DFT results

According to DFT (PBEsol), Ca2Sb in I4/mmm has an isotropic shear modulus μ (Hill approximation) of 27.24 GPa, a VRH Young's modulus of 65.65 GPa, a single-crystal elastic constant C11 of 65.42 GPa, a single-crystal elastic constant C12 of 17.39 GPa, a single-crystal elastic constant C13 of 19.09 GPa and a single-crystal elastic constant C33 of 97.78 GPa.
At the optB86b-vdW level, cubic perovskite BaTiO3 (under biaxial strain of -0.75% in the (001) plane) shows a hole effective mass (harmonic mean over directions) of 1.115 m0.
At the HSE06 hybrid DFT level, wurtzite AlP shows a calculated minimum direct band gap of 3.284 eV. As measured, AlP (F-43m) has a smallest direct gap of 3.6 eV (298 K).
At the r2SCAN meta-GGA level, RuCo in Cmmm (remark: doubtful: it relaxed to a cell whose proportions differ from the given one's by over 8%) shows a formation energy from the elements of 0.26 eV atom⁻¹.